Computed values

Compound & Symmetry & System & Functional & Result \\
\hline
indium aluminum phosphide (InAl$_2$P$_3$) & P3m1 & - & DFT (PBE) & a-axis length 3.996 Å; length of lattice vector c 9.806 Å; volumetric mass density 3.204 g cm⁻³; nearest-neighbor distance averaged over all atoms 2.408 Å; minimum distance between any two atoms 2.369 Å \\
Si2CGe & Pmn21 & (100) surface, 12.4 Å film & DFT (r2SCAN) & calculated VBM–CBM gap 0.34 eV \\